| Formula | Space group | Method | Remark | Result |
|---|---|---|---|---|
| C8H11ClCoN3O5P | C2/m | r2SCAN+rVV10 shifted to the HSE06 gap | - | photon energy at which the direct absorption coefficient reaches 1 μm⁻¹ 4.11 eV; calculated absorption onset energy minus bandgap 0.44 eV; photon energy at which the direct absorption coefficient reaches 10 μm⁻¹ 5.89 eV; direct-transition absorption coefficient α(589 nm) 0.00 per μm; ideal PCE at 0.5 μm absorber thickness (direct transitions only) 0.1 % |
| ordered Mg0.5Hg0.5S | Cm | r2SCAN shifted to the HSE06 gap | - | calculated absorption onset energy minus bandgap 0.08 eV; photon energy at which the direct absorption coefficient reaches 10 μm⁻¹ 2.97 eV; direct-transition absorption coefficient α(589 nm) 0.93 per μm; ideal PCE at 0.5 μm absorber thickness (direct transitions only) 19.7 % |
| Cs2AgYbBr6 | Fm-3m | r2SCAN+rVV10 | - | magnetic moment per atom 0.0 Bohr magnetons per atom |
| AgIn4Ga | I4/mcm | DFT (r2SCAN) | - | N_4d(E_F) of Ag in states/(eV·Ag atom) 0.059; N_5s(E_F) of In in states/(eV·In atom) 0.14; N_5p(E_F) of In in states/(eV·In atom) 0.28; N_4s(E_F) of Ga in states/(eV·Ga atom) 0.11; N_4p(E_F) of Ga in states/(eV·Ga atom) 0.25 |
| La3Au2Ge2 | C2/m | DFT (r2SCAN) | - | lightness (L*) 75; CIELAB a* -1; CIELAB b* 5; C* value in CIELAB color space 5 |
| In2GaAs3 | I-4m2 | r2SCAN+rVV10 | - | per-atom electron population of the occupied As(4s) states 1.5; barycentre of the filled part of the As 4s band referenced to the valence band edge E_v -10.80 eV; per-atom electron population of the occupied As(4p) states 3.7; barycentre of the filled part of the As 4p band referenced to the valence band edge E_v -2.77 eV |
| Er3FeGe3 | Cmcm | DFT (r2SCAN) | metallic, and in good metals electrons carry most of the heat | bulk/shear modulus ratio 1.51; compressional wave velocity 4.37 km s⁻¹; sound velocity v_T (shear mode) 2.59 km s⁻¹; average sound speed v_avg 2.87 km s⁻¹; characteristic Debye temperature Θ 312 K; minimum lattice thermal conductivity 0.71 W m⁻¹ K⁻¹ |
| ScMgPtAu | F-43m | DFT (r2SCAN) | - | shear modulus 39.8 GPa; E-modulus 108 GPa; ν 0.35; D_calc 10.9 g/cm³; bulk modulus (K) 122 GPa; universal anisotropy index (5G_V/G_R + K_V/K_R − 6) 0.82 |
| SrThP2 | R-3m | r2SCAN+rVV10 shifted to the HSE06 gap | - | calculated absorption onset energy minus bandgap 0.32 eV; photon energy at which the direct absorption coefficient reaches 10 μm⁻¹ 1.43 eV; direct-transition absorption coefficient α(589 nm) 22 per μm; ideal PCE at 0.5 μm absorber thickness (direct transitions only) 21.5 % |
| Mg2VO2(BO3) | Pbam | r2SCAN+U | - | band gap pressure coefficient -1.6 meV/GPa; calculated band gap volume deformation potential 0.27 eV; calculated dE_g^dir/d ln V 0.71 eV; volume dependence of the magnetic moment, ∂ln m/∂ln V 0.13; bulk modulus (K) 170 GPa |
| Np2Zr2O5Se2 | I4/mmm | DFT (r2SCAN) | - | magnetic moment on the neptunium atom 3.53 μB; magnetic moment on the selenium atom -0.04 μB |
| Hf2VFeAl2 | Amm2 | DFT (r2SCAN) | - | ρ × λ (worst axis) 28.3 ×10⁻¹⁶ Ω m²; degree of spin polarization of the current 30 % |
| Y3Rh8Sn | R3m | DFT (r2SCAN) | - | per-atom electron population of the occupied Sn(5p) states 2.5; barycentre of the filled part of the Sn 5p band referenced to the Fermi energy -3.79 eV |
| Mg2HgF6 | P-31m | DFT (r2SCAN) | - | electric field gradient V_zz at Mg 0.54 ×10²¹ V/m²; magnesium electric field gradient (EFG) asymmetry parameter 0.00; magnitude of C_Q(Mg) 2.61 MHz; highest NQR transition frequency for Mg 0.783 MHz; electric field gradient V_zz at F 5.94 ×10²¹ V/m²; fluorine electric field gradient (EFG) asymmetry parameter 0.89 |
| IrWO6 | P2_1/c | DFT (r2SCAN) | - | electric field gradient V_zz at W -1.30 ×10²¹ V/m²; tungsten electric field gradient (EFG) asymmetry parameter 0.44 |
| YPd3Au4 | I4/mmm | DFT (r2SCAN) | - | ρ × λ (worst axis) 24.7 ×10⁻¹⁶ Ω m² |